compound & space group & method & remark & m$_e$* [m₀] \\
\hline
Al$_2$SnTe & I-42d & r2SCAN & doubtful & 0.33 \\
CaSnTe$_2$ & R-3m & LDA & - & 0.18 \\
HfN$_2$OZr & I4mm & MS0 & doubtful & 0.35 \\
AsInSeSn & P3m1 & r2SCAN+rVV10 & - & 0.13 \\
Pb$_2$S$_2$Se$_3$Zn$_3$ & R3m & PBEsol & - & 0.54 \\
CaCd2Al2Se6 & P1 & r2SCAN+D3(BJ) & - & 0.25 \\
K$_2$O$_6$WZr & Fm-3m & MS-B86bl & doubtful & 0.48 \\
Ba3Ta2O8 & R-3m & r2SCAN & - & 0.44 \\
MgCd3Se2Te2 & Amm2 & r2SCAN & - & 0.12 \\
GaGeKS$_4$ & I-4 & PBEsol+SOC & - & 0.48 \\
lutetium stannate & C2/m & PBEsol & - & 0.38 \\
Na4OBrI & I4mm & r2SCAN & - & 0.32 \\
Cd$_3$Se$_4$Sn & I-42m & r2SCAN & doubtful & 0.80 \\
GePt$_2$SiTi$_2$ & R3m & GLLB-SC & - & 0.66 \\
H$_6$LuNaRu & F-43m & PBEsol & - & 0.62 \\
ScNbO4 & Cmc21 & PBEsol & - & 1.47 \\
Cs$_2$K$_2$Mg$_4$P$_3$Sb & I4mm & r2SCAN & - & 0.24 \\
Pb6HgSTe6 & R3m & r2SCAN-L & - & 0.39 \\
GeO$_8$SSe & Cm & r2SCAN+rVV10 & - & 0.67 \\
LiAlS2 & P3m1 & r2SCAN+D4 & - & 0.57 \\
AsMgPSi & Cc & PBEsol+SOC & - & 0.34 \\
HgSTe$_2$Zn$_2$ & Imm2 & HISS & - & 0.12 \\
Cl$_6$CsHgIn & P312 & MS-B86bl & - & 0.97 \\
GePbPt$_2$Zr$_2$ & R3m & PBEsol & - & 0.91 \\
BeKP & P-6m2 & r2SCAN & - & 0.52 \\
CdNaS$_4$SnTl & I-4 & PBEsol & - & 0.52 \\
BaO$_6$TiW & P312 & LDA & doubtful & 2.27 \\
Ag$_2$MgS$_4$Si & I-42m & PBEsol & - & 0.22 \\
RaAuSeF & P4/nmm & PBEsol & doubtful: the gap is so narrow that the bands may be inverted & 0.11 \\
RbKNaSb & F-43m & PBEsol & - & 0.09 \\
Cd$_2$Mg$_3$S$_6$Zn & P-4m2 & r2SCAN & - & 0.24 \\
C$_6$PbSi$_5$ & Pmm2 & HSE06 & doubtful & 0.29 \\